{"compound": "rhombohedral Pt2Te3", "space_group": "R-3m, #166", "system": "substitutional palladium on the platinum site (Pd_Pt) (next to 6 Te), on 1 of 16 sublattice sites", "method": "DFT (r2SCAN)", "near-Fermi-level density of states (DOS, window half-width ≈ 0.4 eV) [states/eV per atom]": 0.326}